formula  system  functional  remark  result
amorphous Si₃N₄ surface with 4.3 NH₂ nm⁻² and 4.3 NH nm⁻²  MoCl5 adsorbed on a full inhibitor layer of benzotriazole (bound by benzotriazole + NH2* → C6H4N3* + NH3; 3.4 per nm²), less one molecule per cell,, cell footprint 1.16 nm², gas pressure set to 10 Pa  transition-state theory on optB88-vdW//r2SCAN+rVV10  not checked against measurements; one patch of a glass that a learned potential made; the slab has a lower form; with estimated vibrations  log10 of the equilibrium fractional coverage by the intact molecule, ignoring reactions (400 °C) -4.6
amorphous Al₂O₃ with 7.2×10¹⁴ OH/cm²  reaction [C4H7O2]* + MoCl5 → Cl* + [C4H7O2]MoCl4* at a full inhibitor layer of butanoic acid (bound by nPrCOOH + OH* → C4H7O2* + H2O; 4.5 per nm²), less one molecule per cell,, cell footprint 1.11 nm², gas pressure set to 10 Pa  transition-state theory on rev-vdW-DF2//r2SCAN+rVV10  not checked against measurements; an unconfirmed saddle; one patch of a glass that a learned potential made; the reference layer relaxed to a lower form; the slab has a lower form; with estimated vibrations  log10 of the rate constant of the reaction from the adsorbed state in s⁻¹ (400 °C) -1.1